When Co4Cu [Cm] (-1% uniaxial strain along [100]) is calculated with DFT (PBEsol), the longest center-to-vertex distance in the Cu coordination polyhedron is 2.488 Å and the mean ε_trans is 0.314 %.